First-principles data

We ran B2GP-PLYP-D3(BJ)//ωB97X-D3(BJ) on dissociative electron ionisation of an isolated C2Cl4 molecule into CCl2CCl⁺, atomic chlorine and 2 outgoing electrons (parent molecule: tetrachloroethylene) (remark: this method's mean absolute error is over its lab check's limit) and found that its minimum energy thermochemically required for the reaction at 0 K is 12.50 eV.
We ran r²SCAN-D4//ωB97X-D3(BJ) on the gas-phase dissociation GaMe(Me-amd) → GaMe + Me-amd (Me-amd: N,N'-dimethylacetamidinato) (remark: not checked against measurements) and found that its ΔE_diss(0 K) is 2.34 eV.
When nitrogen adatom layer on the aluminum-terminated Al3Ti(110) surface (1.4 nm² cell) is calculated with r²SCAN+rVV10//rev-vdW-DF2 (remark: not checked against measurements), the average formation energy per adsorbed species at 0.7 per square nanometre, relative to N2 in the gas phase is -1.39 eV.
We ran r2SCAN on Mo2OsB2 (Pnnm) (r2SCAN structure, axes c < a < b) and found that its specific Sharvin conductance, (111) plane is 0.679 ×10¹⁵ S/m².